Computed values

r²SCAN+D3(BJ)-ATM run on Sc2GeSe4 (R3m), neutral Sc vacancy (site 1 of 2), 28-atom cell finished: calculated largest eigenvalue gap in the neighborhood of the Fermi level = 0.589 eV, calculated highest occupied to lowest unoccupied eigenvalue gap = 0.000 eV
sX-LDA run on Cu1 Sc1 Se1 Sr1 Te2 (Cmcm) finished: calculated largest eigenvalue gap in the neighborhood of the Fermi level = 0.936 eV, calculated highest occupied to lowest unoccupied eigenvalue gap = 0.936 eV
r²SCAN run on M-type LuTaO4 (C2/c), Fe substituting for Ta, 1 in 4 finished: calculated largest eigenvalue gap in the neighborhood of the Fermi level = 1.393 eV, calculated highest occupied to lowest unoccupied eigenvalue gap = 1.393 eV
HLE16 run on Sr2ZnAsBi (P-1), Ca substituting for Sr (3-fold site), 1 in 12 finished: calculated largest eigenvalue gap in the neighborhood of the Fermi level = 0.748 eV, calculated highest occupied to lowest unoccupied eigenvalue gap = 0.748 eV
SCAN run on Al1 In1 S3, Se_{S} (site 1 of 3) in a sheet, 1 of 24 replaced finished: calculated largest eigenvalue gap in the neighborhood of the Fermi level = 2.546 eV, calculated highest occupied to lowest unoccupied eigenvalue gap = 2.546 eV
HSE06 run on 2H-BaNiO3 (P63/mmc) finished: calculated largest eigenvalue gap in the neighborhood of the Fermi level = 3.147 eV, calculated highest occupied to lowest unoccupied eigenvalue gap = 3.147 eV
rev-vdW-DF2 run on scheelite-type calcium selenate, V_{Ca}^{0}, supercell of 24 atoms finished: calculated largest eigenvalue gap in the neighborhood of the Fermi level = 3.399 eV, calculated highest occupied to lowest unoccupied eigenvalue gap = 0.000 eV
r²SCAN run on At2 Sn1, In_{Sn} in a sheet, 1 of 12 replaced finished: calculated largest eigenvalue gap in the neighborhood of the Fermi level = 0.905 eV, calculated highest occupied to lowest unoccupied eigenvalue gap = 0.348 eV
HSE06 run on rhombohedral perovskite potassium niobate, Ca_{Nb}, 1 of 7 replaced finished: calculated largest eigenvalue gap in the neighborhood of the Fermi level = 2.553 eV, calculated highest occupied to lowest unoccupied eigenvalue gap = 2.198 eV, total magnetization of the cell = 3 μB, largest single-site spin moment (m_max) = 0.819 μB
TPSSh run on Ba1 Ca1 Se3 Zn1 (Cmcm), Sr_{Ba}, 1 of 6 replaced finished: calculated largest eigenvalue gap in the neighborhood of the Fermi level = 2.606 eV, calculated highest occupied to lowest unoccupied eigenvalue gap = 2.606 eV
N12-SX run on Ge2 S1 Sn2 Te3 (Pm), Ge_{Sn}^{0} (2-fold site), supercell of 32 atoms finished: calculated largest eigenvalue gap in the neighborhood of the Fermi level = 0.830 eV, calculated highest occupied to lowest unoccupied eigenvalue gap = 0.830 eV
TASK run on Ag1 Bi3 Br2 O4 (Amm2), Pb_{Bi} (site 2 of 3), 1 of 9 replaced (remark: doubtful) finished: calculated largest eigenvalue gap in the neighborhood of the Fermi level = 1.522 eV